When CuIrMg2 (Fm-3m) is calculated with DFT (r2SCAN), the plasma frequency is 6.33 eV, the rms Fermi velocity is 8.20 ×10⁵ m/s and the resistivity times mean free path is 10.7 ×10⁻¹⁶ Ω m².